r2SCAN+rVV10 predicts that a C atom (in C12H9Co2O6; bonded to O and Co; C-O 1.23 Å, C-Co 1.66 Å) of reacted dicobalt hexacarbonyl tert-butylacetylene (split into C12H9Co2O6 (on N and Si) and H (on N)) on bare β-Si3N4(0001) (coverage 0.67 per nm²) (remark: the surface is metastable, as it has a lower form; other products may be lower) has a vertical distance above the highest heavy atom of the adsorbate-free surface of 1.6 Å. r2SCAN+rVV10 gives an F atom (bonded to Si, and to Hf of the surface; F-Si 1.68 Å, F-surface Hf 2.32 Å) of intact adsorbed SiF4 on bare m-HfO2(-111) surface (0.76 nm⁻² coverage) (remark: at best metastable, as a reacted form is lower) a vertical distance above the highest heavy atom of the adsorbate-free surface of 0.8 Å. r2SCAN+rVV10 predicts that a Co atom (bonded to 5 C, and to 2 Al and 2 Ru of the surface) of intact adsorbed CoCp2 on bare RuAl(110) (coverage 1.00 per nm²) (remark: partly dissociated, with a bond stretched by over 18%; may be in another magnetic state; at best metastable, as a reacted form is lower) has a vertical distance above the highest heavy atom of the adsorbate-free surface of 1.9 Å.